Computed values

Q: What does r2SCAN give for Tc$_{5}$ZnGa$_{3}$Si$_{6}$ (C2)?
A: The crystal density is 7.78 g cm⁻³, the E$_{compound}$ − E$_{competing}$ phases is 8 meV per atom and the cohesion energy is 5.11 eV atom⁻¹.

Task: estimate the r2SCAN+rVV10 result for KLi$_{2}$ThP$_{2}$ (P$\bar{3}$m1).
Answer: crystal density 3.57 g cm⁻³, E$_{compound}$ − E$_{competing}$ phases 72 meV per atom, cohesion energy 3.88 eV atom⁻¹ and N(E$_{F}$) 0.31 per eV per atom

Task: estimate the rev-vdW-DF2 result for cotunnite-type SnCl2 (Pnma).
Answer: crystal density 3.91 g cm⁻³
Measurements on it find a density of 3.95 g/cm³ (given as specific gravity).

Task: estimate the r2SCAN result for In$_{3}$VSe$_{4}$ (I$\bar{4}$3m).
Answer: crystal density 5.23 g cm⁻³, E$_{compound}$ − E$_{competing}$ phases 232 meV per atom and cohesion energy 3.29 eV atom⁻¹

Q: What does r2SCAN+rVV10 give for Na3VTe4 (I-43m)?
A: The crystal density is 4.35 g cm⁻³, the E$_{compound}$ − E$_{competing}$ phases is 123 meV per atom and the cohesion energy is 3.00 eV atom⁻¹.

Task: estimate the r2SCAN result for SrTh(PO$_{4}$)$_{2}$ (P$\bar{1}$).
Answer: crystal density 5.62 g cm⁻³, E$_{compound}$ − E$_{competing}$ phases -54 meV per atom and cohesion energy 6.33 eV atom⁻¹

Task: estimate the r2SCAN result for PtAsP (P2$_{1}$3).
Answer: crystal density 9.90 g cm⁻³, E$_{compound}$ − E$_{competing}$ phases 17 meV per atom and cohesion energy 4.65 eV atom⁻¹

Q: What does r2SCAN give for YAu$_{3}$F$_{6}$ (P$\bar{3}$1m)?
A: The crystal density is 7.58 g cm⁻³, the E$_{compound}$ − E$_{competing}$ phases is 177 meV per atom and the cohesion energy is 4.05 eV atom⁻¹.